Simulation summary

At the r2SCAN level, a Ga atom (neighbours O at 1.95, 1.99 and 2.02 Å; H at 1.56 and 1.85 Å; nearest metal Ga at 2.94 Å; 1.56 Å from the defect) at an O vacancy holding two H (charge 0; as two H on metals; the missing O was bonded to 1 Ga and 2 Zn; nearest metals Ga at 1.8 Å, Zn at 2.0 Å, Zn at 2.8 Å, In at 2.9 Å and Ga at 3.7 Å) in InGaZnO$_4$ (amorphous, low density, 4.75 g/cm³) (remark: such values missed their lab check; a learned potential made the glass) shows a ⁷¹Ga QCC (C_Q) of -37.7 MHz and an asymmetry parameter η of the electric field gradient tensor of 0.85.